Simulation summary

At the PBEsol on HSE06 geometries level, a C-for-O substitution paired with a Li interstitial defect in m-hafnium oxide (charge 0, spin 1/2, on the O site with 4 Hf at a mean 2.20 Å, about C1 symmetry, nucleus: O with 4 Hf at 2.12 to 2.28 Å, 2.72 Å from the atom with the most spin) shows an isotropic ¹⁷O hyperfine coupling a of -11.4 MHz, an axial ¹⁷O hyperfine coupling b (A∥ = a + 2b) of -4.56 MHz, a quadrupole coupling eQVzz/h of ¹⁷O of 0.62 MHz and a net spin on the atom (in its Voronoi cell) of 0.030 electrons.
At the PBEsol on HSE06 geometries level, a W-for-Hf substitution paired with a H interstitial defect in HfZrO4 (HZO) (No. 7) (polar orthorhombic phase, Hf and Zr in alternate (001) planes, charge +1, spin 1, about C1 symmetry, nucleus: O with 1 W at 2.07 Å, 2 Zr at 2.14 to 2.26 Å and 1 Hf at 2.24 Å, 2.07 Å from the atom with the most spin) shows an isotropic ¹⁷O hyperfine coupling a of 0.91 MHz, an axial ¹⁷O hyperfine coupling b (A∥ = a + 2b) of 2.70 MHz, a quadrupole coupling eQVzz/h of ¹⁷O of -2.43 MHz and a net spin on the atom (in its Voronoi cell) of 0.073 electrons.
According to r2SCAN on HSE06 geometries, Pt on Zr's site in monoclinic ZrO2 (P21/c) (charge -3, spin 1/2, about C1 symmetry, nucleus: O with 2 Zr at 1.97 to 2.06 Å and 1 Pt at 2.21 Å, 2.21 Å from the atom with the most spin) (remark: this charge is never the stable one; in a test radical the isotropic part was over 25% off the all-electron value) has an isotropic ¹⁷O hyperfine coupling a of -91.6 MHz and an axial ¹⁷O hyperfine coupling b (A∥ = a + 2b) of -11.0 MHz.
At the HSE06 level, a C-for-O substitution paired with a Ge-for-Al substitution in sapphire (alumina) (charge 0, spin 1/2, about C1 symmetry, nucleus: O with 3 Al at 1.87 to 1.99 Å and 1 Ge at 2.03 Å, 2.76 Å from the atom with the most spin) shows an isotropic ¹⁷O hyperfine coupling a of -7.15 MHz, an axial ¹⁷O hyperfine coupling b (A∥ = a + 2b) of -3.49 MHz, a quadrupole coupling eQVzz/h of ¹⁷O of 2.96 MHz, a field-gradient asymmetry η of 0.37, a net spin on the atom (in its Voronoi cell) of 0.020 electrons and a net s spin on the atom (in its PAW sphere) of 0.001 electrons.
At the HSE06 level, a Hf-for-Ga substitution paired with a Ga-site vacancy in beta-gallium oxide (charge -1, spin 1/2, on the Ga site with 4 O at a mean 1.84 Å and the Ga site with 4 O at a mean 1.84 Å, about Cs symmetry, nucleus: O with 3 Ga at 1.86 to 2.04 Å, 2.73 Å from the atom with the most spin, mean of 2 alike) (remark: this charge is never the stable one) shows an isotropic ¹⁷O hyperfine coupling a of -3.35 MHz, an axial ¹⁷O hyperfine coupling b (A∥ = a + 2b) of -5.10 MHz, a quadrupole coupling eQVzz/h of ¹⁷O of -2.50 MHz, a field-gradient asymmetry η of 0.44, a net spin on the atom (in its Voronoi cell) of 0.026 electrons and a net s spin on the atom (in its PAW sphere) of 0.001 electrons.
According to r2SCAN on HSE06 geometries, a Ti-for-Mg substitution paired with a Mg-site vacancy in rock-salt magnesium oxide (charge +2, spin 1, about C2v symmetry, nucleus: O with 6 Mg at 2.08 to 2.14 Å, 2.94 Å from the atom with the most spin, mean of 2 alike) (remark: HSE06, which gave the structure, may spread the hole too far; in a test radical the isotropic part was over 25% off the all-electron value) has an isotropic ¹⁷O hyperfine coupling a of -2.27 MHz and an axial ¹⁷O hyperfine coupling b (A∥ = a + 2b) of -3.48 MHz.
According to r2SCAN on HSE06 geometries, Hf on Si's site next to S on O's site in alpha-quartz SiO2 (P3221) (charge -1, spin 1/2, about C1 symmetry, nucleus: O with 2 Si at 1.61 to 1.62 Å, 3.39 Å from the atom with the most spin) (remark: this charge is never the stable one; in a test radical the isotropic part was over 25% off the all-electron value) has an isotropic ¹⁷O hyperfine coupling a of -14.6 MHz and an axial ¹⁷O hyperfine coupling b (A∥ = a + 2b) of -1.20 MHz.